First-principles data

monoclinic NaBi(SO4)2 in P21/m; HSE06; computed minimum vertical gap between the valence and conduction bands: 6.03 eV; computed fundamental gap including spin–orbit effects: 4.77 eV; computed direct band gap with SOC: 4.77 eV